Within DFT-r2SCAN, L12 Pt3Cu (Pm-3m) is found to have an average electron speed at the Fermi level of 4.191 10⁵ m/s.
Within WC, hcp Mg (P63/mmc) (at 0.5 GPa) is found to have an average electron speed at the Fermi level of 10.34 10⁵ m/s.